First-principles data

formula; space group; functional; result
Sr2N2S; C2/c; DFT (r2SCAN); "first-neighbor distance r(N–N) 1.25 Å; shortest Sr–N bond length 2.48 Å; shortest Sr–S bond length 2.97 Å"
C14H14Zr; Cc; r2SCAN+rVV10; "shortest C–H bond length 1.08 Å; first-neighbor distance r(C–C) 1.25 Å; shortest Zr–C bond length 2.31 Å"
SrAg2Au3; P6/mmm; DFT (r2SCAN); "shortest Ag–Au bond length 2.83 Å; shortest Sr–Ag bond length 3.27 Å"
Cs2LaCu3F12; R-3m; DFT (r2SCAN); "shortest Cu–F bond length 1.89 Å; shortest La–F bond length 2.43 Å; shortest Cs–F bond length 2.86 Å"